Within DFT-LDA, polar orthorhombic HfO2 (space group Pca2₁) ((001) film at -2% biaxial strain, uniform polarization reversal with the polar and spacer layers swapping roles) (remark: not checked against measurements) is found to have a switching barrier of 80.6 meV per formula unit and a spontaneous polarization (half the charge switched along c) of 62.2 μC/cm².